With AM05, we obtain for cubic perovskite strontium stannate a calculated energy band gap of 0.79 eV. Measurements on SrSnO3 (Pnma) find a band gap of 4.0 eV (approximate value).

Calculations on USn3 in Pm-3m with DFT-PBEsol (remark: not the ground state; doubtful) yield a total magnetic moment per atom of 0.31 μB per atom.

With PET-OMat-S (machine-learned potential), we obtain for Fe4GaAl3 in Pmmm, No. 47 a formation energy per atom of -0.26 eV per atom.

Calculations on VTa2NbC4 in R3m with DFT-PBEsol yield a V/N of 10.4 Å^3/atom.

Calculations on Vac(In)^{0} (site 2 of 7) in In7GaTe3Se5 in P3m1, No. 156 (48-atom cell, from the pure elements) with DFT (LDA) (remark: doubtful: it includes the strain energy of another functional's geometry) yield a defect formation enthalpy ΔHf of 1.88 eV.

With TASK, we obtain for Ta3B2 in P4/mbm, No. 127 a DOS within ~0.4 eV of EF of 0.243 states/eV per atom.

With PET-OMat-S (machine-learned potential), we obtain for Ni(Pt) (8-fold site) in Pt2AuZn7 in P3m1, No. 156 (1 in 6) a substitutional energy of 1.26 eV.

Calculations on a (0 0 1) slab of YScIr in Pnma, No. 62 (12.8 Å film) with HISS (remark: doubtful: it includes the strain energy of another functional's geometry) yield a surface energy σ of 1.22 J m⁻².

With rev-vdW-DF2, we obtain for Al(Ga) in Ta2MoGa in P4/mmm, No. 123 (1 in 8) (remark: doubtful: it includes the strain energy of another functional's geometry) a substitutional energy of 0.04 eV.

Calculations on a (0 1 0) slab of Ga3NP2 in Imm2, No. 44 (16.4 Å film) with DFT (LDA) yield an electron affinity χ of 5.13 eV.

With DFT (LDA), we obtain for ZrCuGeAs in P4/nmm, No. 129 a DOS within ~0.4 eV of EF of 0.230 states/eV per atom.

Calculations on CaTl2I4 in C2/m, No. 12 with DFT-PBEsol yield a separation of the closest pair of atoms of 3.088 Å.

With DFT-r2SCAN, we obtain for a (1 1 0) slab of B2CS in I-42d, No. 122 (8.8 Å film) an electron affinity χ of 4.12 eV.

With DFT-HSE06, we obtain for ZrAg5 in C2/m, No. 12 a DOS within ~0.4 eV of EF of 0.380 states/eV per atom.

Calculations on a (11-20) slab of Pd2CuIn in P3m1, No. 156 (4.4 Å film) with DFT-r2SCAN yield an avg. NN distance rNN of 2.566 Å, a slab thickness d between the centres of the outermost atoms of 3.739 Å and a separation of the closest pair of atoms of 2.374 Å.

Calculations on a (0 1 0) slab of InAlN2 in Pna2_1, No. 33 (6.6 Å film) with DFT-HSE06 yield a calculated energy band gap of 2.44 eV. Experiment gives Al0.5In0.5N (alloy, wurtzite, P63mc) an optical gap of 2.56 eV (film, sputtered on sapphire, degenerate n-type 10^20-10^21 cm-3, Burstein-Moss shifted).

Calculations on a (0001) slab of CoAl3 in P6_3/mmc, No. 194 (3.7 Å film) with r²SCAN+SOC yield a surface energy σ of 1.83 J m⁻².

With r²SCAN+SOC, we obtain for Cu3Au-type TiPt3 a DOS within ~0.4 eV of EF of 0.655 states/eV per atom.

With DFT-HSE06, we obtain for a (1 0 0) slab of YSc2N3 in P4/nmm, No. 129 (8.2 Å film) an electron affinity χ of 2.58 eV.

With MACE-MPA-0 (machine-learned potential), we obtain for Ca4MgZn3 in I4/mmm, No. 139 a C44 of 22.99 GPa, a highest Gamma-point phonon wavenumber of the calculated cell of 201.1 cm^-1, a νH of 0.229, a speed of sound (longitudinal, polycrystalline) of 4.151 km s⁻¹, a transverse elastic wave velocity in the polycrystal of 2.461 km s⁻¹ and a Debye temperature (elastic) of 272.3 K.

Calculations on CaAg6Ga4 in P-6m2, No. 187 with DFT (LDA) yield a DOS within ~0.4 eV of EF of 0.360 states/eV per atom.

With MACE-MPA-0 (machine-learned potential), we obtain for the (11-20) surface of CdHg4Se2Te3 in R3m (6.8 Å film) a surface energy σ of 0.12 J m⁻².

Calculations on a (0 1 0) slab of SrGaBi in Pnma, No. 62 (9.7 Å film) with DFT-HSE06 yield an E_vac − E_VBM of 3.75 eV.

Calculations on Hf4FeSi in P4/mcc, No. 124 with DFT-PBEsol yield an incompressibility of 133 GPa.

With DFT-PBEsol, we obtain for Ca10PbSb5 in Amm2, No. 38 (middle pair) a pair interaction energy (negative = attractive) of -0.002 eV.

Calculations on Ca6SiGeO2 in Fm-3m, No. 225 with MACE-MPA-0+D3(BJ) (machine-learned potential) yield a V/N of 21.0 Å^3/atom.

Calculations on a (1 0 1) slab of Ba8Mg in I4/mmm, No. 139 (9.0 Å film) with DFT-HSE06 yield a DOS within ~0.2 eV of EF of 1.228 states/eV per atom.

Calculations on Zn4Hg4TeSSe6 in Pm, No. 6 with MACE-MPA-0 (machine-learned potential) yield a transverse elastic wave velocity in the polycrystal of 1.528 km s⁻¹ and a Debye temperature (elastic) of 169.6 K.

With MACE-MPA-0 (machine-learned potential), we obtain for Cu(Si) (site 5 of 5) in silicon carbide (SiC) in P3m1, No. 156 (1 in 35) a substitutional energy of 3.51 eV.

Calculations on a neutral Hf vacancy (site 4 of 4) in Hf4NbCN4 in R3m (30-atom cell, from the pure elements) with DFT-PBEsol (remark: doubtful: it relaxed to a cell whose proportions differ from the given one's by over 8%) yield a defect formation enthalpy ΔHf of 2.46 eV.

With DFT-PBEsol, we obtain for Ta3NbPt4Si4 in Pm, No. 6 a calculated energy band gap of 0.00 eV.

Calculations on a (1 0 0) slab of CaRh2Si2 in I4/mmm, No. 139 (8.1 Å film) with SevenNet-0 (machine-learned potential) yield a surface energy σ of 1.34 J m⁻².